Computed values

Formula	System	Functional	Remark	Result
gaseous CI3	name: triiodomethyl radical	ωB97M-V//ωB97X-D3(BJ)	-	change in cation energy upon geometry optimization from the neutral structure -0.05 eV; negative-ion energy change on relaxing from the neutral's geometry -0.96 eV
gaseous Y(OMe)2	name: dimethoxoyttrium	ωB97M-V//ωB97X-D3(BJ)	-	change in cation energy upon geometry optimization from the neutral structure -0.11 eV; negative-ion energy change on relaxing from the neutral's geometry -0.04 eV
gaseous OPh	name: phenoxyl radical	ωB97M-V//ωB97X-D3(BJ)	-	change in cation energy upon geometry optimization from the neutral structure -0.15 eV; negative-ion energy change on relaxing from the neutral's geometry -0.07 eV
gaseous SiF2(OtBu)	name: (tert-butoxo)difluorosilicon	ωB97M-V//ωB97X-D3(BJ)	-	change in cation energy upon geometry optimization from the neutral structure -1.54 eV; negative-ion energy change on relaxing from the neutral's geometry -0.93 eV
gaseous MgEt(OH)	name: ethyl(hydroxo)magnesium	ωB97M-V//ωB97X-D3(BJ)	-	change in cation energy upon geometry optimization from the neutral structure -0.70 eV
gaseous Ir(dmae)	name: (2-dimethylaminoethoxo)iridium	ωB97M-V//ωB97X-D3(BJ)	-	change in cation energy upon geometry optimization from the neutral structure -0.20 eV
gaseous AlH3(py)	name: trihydrido(pyridine)aluminium	ωB97M-V//ωB97X-D3(BJ)	-	change in cation energy upon geometry optimization from the neutral structure -1.09 eV; negative-ion energy change on relaxing from the neutral's geometry -0.30 eV
gaseous ZrCpH	name: (cyclopentadienyl)hydridozirconium	ωB97M-V//ωB97X-D3(BJ)	-	change in cation energy upon geometry optimization from the neutral structure -0.18 eV
gaseous HfCpBr3	name: tribromo(cyclopentadienyl)hafnium	ωB97M-V//ωB97X-D3(BJ)	-	change in cation energy upon geometry optimization from the neutral structure -0.35 eV; negative-ion energy change on relaxing from the neutral's geometry -0.36 eV
gaseous Ir(C5Me5)(CO)2	name: dicarbonyl(pentamethylcyclopentadienyl)iridium	ωB97M-V//ωB97X-D3(BJ)	-	change in cation energy upon geometry optimization from the neutral structure -0.24 eV
gaseous TiF4(C2H4)	name: (ethylene)tetrafluorotitanium	ωB97M-V//ωB97X-D3(BJ)	-	cation ΔE_relax (neutral geometry → loosely bound fragments) -1.08 eV; negative of the anion's reorganization energy from the neutral geometry (anion fragments into a loose complex) -1.01 eV
gaseous Fe(OH)(Me-amd)	name: (N,N'-dimethylacetamidinato)(hydroxo)iron	ωB97M-V//ωB97X-D3(BJ)	-	change in cation energy upon geometry optimization from the neutral structure -0.16 eV
gaseous [MgBr2]2	name: magnesium dibromide dimer	ωB97M-V//ωB97X-D3(BJ)	-	change in cation energy upon geometry optimization from the neutral structure -0.89 eV; anion energy at the rearranged equilibrium geometry minus that at the neutral geometry -1.11 eV
gaseous BCl2(NHtBu)	name: (tert-butylamino)dichloroborane	ωB97M-V//ωB97X-D3(BJ)	-	change in cation energy upon geometry optimization from the neutral structure -0.41 eV
gaseous SiH(NMe2)	name: (dimethylamido)hydridosilicon	ωB97M-V//ωB97X-D3(BJ)	-	change in cation energy upon geometry optimization from the neutral structure -0.37 eV
gaseous Ir(O2CH)	name: (formato)iridium	ωB97M-V//ωB97X-D3(BJ)	a ground state's spin is unsure	change in cation energy upon geometry optimization from the neutral structure -0.62 eV; anion energy at the rearranged equilibrium geometry minus that at the neutral geometry -0.39 eV
gaseous SeMe(iPr)	name: isopropyl(methyl)selenium	ωB97M-V//ωB97X-D3(BJ)	-	change in cation energy upon geometry optimization from the neutral structure -0.05 eV
gaseous Ir(NH2)	name: amidoiridium	ωB97M-V//ωB97X-D3(BJ)	not a one-electron transition, so may not be a spectrum's first strong band	change in cation energy upon geometry optimization from the neutral structure 0.00 eV
gaseous LuF2	name: lutetium difluoride	ωB97M-V//ωB97X-D3(BJ)	-	change in cation energy upon geometry optimization from the neutral structure -0.09 eV; negative-ion energy change on relaxing from the neutral's geometry -0.06 eV
gaseous Mo(CO)	name: carbonylmolybdenum	ωB97M-V//ωB97X-D3(BJ)	-	change in cation energy upon geometry optimization from the neutral structure -0.47 eV
gaseous Nb(NEt2)	name: (diethylamido)niobium	ωB97M-V//ωB97X-D3(BJ)	-	positive-ion energy change on relaxing from the neutral's geometry (ion undergoes rearrangement) -0.36 eV; negative-ion energy change on relaxing from the neutral's geometry -0.08 eV
gaseous TaEtCl2	name: dichloro(ethyl)tantalum	ωB97M-V//ωB97X-D3(BJ)	a ground state's spin is unsure	positive-ion energy change on relaxing from the neutral's geometry (ion undergoes rearrangement) -0.74 eV; negative-ion energy change on relaxing from the neutral's geometry -0.10 eV
gaseous YO(OH)	name: hydroxooxoyttrium	ωB97M-V//ωB97X-D3(BJ)	-	change in cation energy upon geometry optimization from the neutral structure -0.61 eV; negative-ion energy change on relaxing from the neutral's geometry -0.06 eV
gaseous C6H5Cl	name: chlorobenzene	ωB97M-V//ωB97X-D3(BJ)	-	change in cation energy upon geometry optimization from the neutral structure -0.20 eV
gaseous Si(vinyl)F2	name: difluoro(vinyl)silicon	ωB97M-V//ωB97X-D3(BJ)	-	change in cation energy upon geometry optimization from the neutral structure -1.32 eV; negative-ion energy change on relaxing from the neutral's geometry -0.70 eV
gaseous Ag(CO)	name: carbonylsilver	ωB97M-V//ωB97X-D3(BJ)	-	change in cation energy upon geometry optimization from the neutral structure -0.52 eV; negative of the anion's reorganization energy from the neutral geometry (anion fragments into a loose complex) -0.18 eV
gaseous LaI3	name: lanthanum triiodide	ωB97M-V//ωB97X-D3(BJ)	-	positive-ion energy change on relaxing from the neutral's geometry (ion undergoes rearrangement) -1.02 eV; negative-ion energy change on relaxing from the neutral's geometry -0.23 eV
gaseous Ir(iPr-amd)(CO)	name: carbonyl(N,N'-diisopropylacetamidinato)iridium	ωB97M-V//ωB97X-D3(BJ)	-	change in cation energy upon geometry optimization from the neutral structure -0.31 eV; negative-ion energy change on relaxing from the neutral's geometry -0.39 eV
gaseous Mo(O)H2	name: dihydridooxomolybdenum	ωB97M-V//ωB97X-D3(BJ)	-	change in cation energy upon geometry optimization from the neutral structure -1.19 eV
gaseous InMe2(AsH3)	name: (arsine)dimethylindium	ωB97M-V//ωB97X-D3(BJ)	-	change in cation energy upon geometry optimization from the neutral structure -0.97 eV; negative-ion energy change on relaxing from the neutral's geometry -0.54 eV
gaseous SrF2	name: strontium difluoride	ωB97M-V//ωB97X-D3(BJ)	-	change in cation energy upon geometry optimization from the neutral structure -1.05 eV; negative-ion energy change on relaxing from the neutral's geometry -0.06 eV
gaseous SbHBr	name: bromohydridoantimony	ωB97M-V//ωB97X-D3(BJ)	-	change in cation energy upon geometry optimization from the neutral structure -0.07 eV; negative-ion energy change on relaxing from the neutral's geometry -0.12 eV